DFT results

Q: What does HSE06 on r2SCAN geometries give for a Zn atom (bonded to 4 O; 2.85 Å from the defect) at interstitial H (charge -1; as a hydroxyl; nearest metals Zn at 2.3 Å, Zn at 2.4 Å, Ga at 2.6 Å, Zn at 2.9 Å and Ga at 2.9 Å) in gallium zinc oxide (amorphous, 1 Ga per 1 Zn) (remark: such values missed their lab check; a learned potential made the glass; metals trap two of the electrons; includes a lasting rearrangement of the glass)?
A: The quadrupole coupling C_Q of ⁶⁷Zn is 23.6 MHz.

Task: estimate the RPBE result for O on N's site next to interstitial H in h-BN in P63/mmc (at the measured lattice, charge 0, Cs symmetry, local vibrational mode: the only one, mainly a stretch of B-H).
Answer: harmonic wavenumber 2622 cm-1

Q: What does RPBE//rev-vdW-DF2 give for the dissociation of adsorbed PF into adsorbed F and P on Pt(111)?
A: The activation barrier from the adsorbed reactant is 1.41 eV.

Q: What does DFT (PBEsol) give for a pair made of a nitrogen interstitial and the titanium vacancy in titanium trialuminide in I4/mmm (D022 structure) (remark: not checked against measurements)?
A: The formation energy relative to that of N's most stable site (extreme Al-rich limit, where a native defect costs no energy) is 0.57 eV, the formation energy relative to that of N's most stable site (extreme Ti-rich limit, where a native defect costs no energy) is 2.44 eV and the formation energy relative to that of N's most stable site (chemical potentials midway between their two extremes) is 1.50 eV.

Q: What does r2SCAN+rVV10 give for the reaction O-H* + Ti(OiPr)4 → O-Ti(OiPr)3* + iPrOH (first ligand exchange) on hydroxylated monoclinic ZrO2(-111), with 2.3 terminal OH, 2.3 bridging OH and 2.3 H2O per nm² (1.33 nm² cell)?
A: The zero-point correction to the activation barrier (from the adsorbed state) is -0.11 eV, the zero-point correction to the transition-state energy (relative to the separated reactants) is -0.08 eV, the zero-point correction to the adsorption energy before reaction is 0.03 eV and the zero-point correction to the reaction energy (from the separated reactants to the separated products) is 0.01 eV.

Task: estimate the HSE06 ΔSCF on r2SCAN geometries result for a metal with a share of the trapped electrons at interstitial H (charge -1; with two electrons trapped on metals) in indium zinc oxide (amorphous, 1 In per 5 Zn) (remark: not checked against measurements; a learned potential made the glass; most sites may ionize in a larger cell; most sites include a lasting rearrangement of the glass; most sites are probably less stable than at charge +1).
Answer: scatter (1σ) of the core-level In 3d binding-energy shift (over 14 sites where that is In) 0.33 eV

Q: What does r2SCAN ΔSCF on r2SCAN+rVV10 geometries give for a surface Si atom (bonded to 3 C, and to S of the adsorbate; 0.1 Å above the adsorbate-free surface's top heavy atom) beside reacted EtSH (split into C2H5S (on Si) and H (on C)) on clean 4H-SiC (11-20) (coverage 0.93 per nm²) (remark: its lab check passed, but had no case like this; other products may be lower)?
A: The core-level Si 2p3/2 binding energy (from the vacuum level of the adsorbate-free surface, calibrated to one measured line) is 105.45 eV, the core-level Si 2p3/2 binding-energy shift (relative to the substrate's own line) is -0.09 eV, the initial-state part of the Si 2p3/2 shift (relative to the substrate's own line) is -0.23 eV and the final-state (screening) part of the Si 2p3/2 shift (relative to the substrate's own line) is 0.14 eV.

Task: estimate the r2SCAN-D4/SMD//B3LYP-D4 result for the splitting of the silicon model compound Si(SiH3)(OH)2-SiH3 at the Si-Si bond by the HF2⁻ anion in water (2 further explicit waters, etchant at 1 mol/L, associative path) (remark: this method missed its lab check).
Answer: Gibbs energy of the reactant complex relative to the separated reactants (25 °C) 4.7 kJ/mol, Gibbs energy of the first transition state relative to the separated reactants (Si-F forms and 2 H transfers, 25 °C) 41.5 kJ/mol, Gibbs energy of the first intermediate relative to the separated reactants (adduct, 25 °C) 26.5 kJ/mol, Gibbs energy of the second transition state relative to the separated reactants (Si-Si breaks, 25 °C) 52.1 kJ/mol, Gibbs energy of the second intermediate relative to the separated reactants (with the bond broken and a new group on the center, 25 °C) 27.1 kJ/mol and Gibbs energy of the product complex relative to the separated reactants (25 °C) -109.6 kJ/mol

Q: What does PBE0-D4//rev-vdW-DF2 give for solid Fe(C19H33)(C5H5) (C19H33 has SMILES CCCCCCCCCCCCCCc1ccc[cH-]1) (molecular crystal, space group C2/c, 4 formula units per primitive cell) (remark: the same calculation in rev-vdW-DF2 missed its lab check on differences between like compounds)?
A: The static sublimation energy (no vibrations) is 156.2 kJ/mol, the sublimation enthalpy at 298 K (estimated as the static energy minus 2RT) is 151.2 kJ/mol and the D4 dispersion part of the static sublimation energy is 178.8 kJ/mol.

Task: estimate the hybrid DFT (HSE06) result for a pair made of a substitutional calcium impurity at the gallium site and a hydrogen interstitial in β-gallium(III) oxide (charge +1, spin 1/2, on the Ga site with 6 O at a mean 2.00 Å, about C1 symmetry, nucleus: Ga with 4 O at 1.80 to 1.90 Å, 1.9 Å from the atom with the most spin).
Answer: quadrupole coupling eQVzz/h of ⁶⁹Ga 35.4 MHz, field-gradient asymmetry η 0.38, net spin on the atom (in its Voronoi cell) -0.005 electrons, net s spin on the atom (in its PAW sphere) -0.004 electrons, net p spin on the atom (in its PAW sphere) -0.009 electrons and net d spin on the atom (in its PAW sphere) 0.005 electrons

Task: estimate the RPBE on rescaled r2SCAN geometries result for an excess oxygen atom in a-Ru46W28N26 (in one cell, at the highest saddle of the easiest endless path, with nearby atoms W 1.95, Ru 1.98, Ru 2.00 Å away, without zero-point energy) (remark: not checked against measurements; the glass itself settled at a site, which makes this unsure; a most stable site has a host atom moved to another place, and a lower one may have been missed; for H in metallic glasses such barriers are mostly above the measured ones; a learned potential made the glass).
Answer: activation energy of diffusion 1.99 eV

Task: estimate the PBEsol on rescaled r2SCAN geometries result for an excess oxygen atom in a-Mo36Si18N46 (mean over cells, without zero-point energy) (remark: not checked against measurements; the glass itself settled at a saddle, which makes this unsure; for H in metallic glasses such barriers are mostly above the measured ones; a learned potential made the glass).
Answer: activation energy of permeation (per atom, from triplet O2 gas) -0.30 eV